Simulation summary

Compound & Theory & Remark & Shortest distance to an W atom at the transition state of the lowest-barrier hop [Å] & Δz from the clean surface's topmost atom, at the saddle point of the hop with the lowest activation energy [Å] & Bader charge at the transition state of the lowest-barrier hop [e] & Magnitude of the adatom's Hirshfeld spin moment at the transition state of the lowest-barrier hop [μB] \\
\hline
a single Al adatom on W(110) under 1.5% of biaxial compression & r2SCAN+rVV10 & - & 2.56 & 2.12 & 0.78 & 0.00 \\
adsorbed Os monomer on clean W2N(001) in the tetragonal β-Mo2N-type phase & rev-vdW-DF2 & the surface is metastable, as it has a lower form & 2.36 & 1.59 & -0.48 & 0.00 \\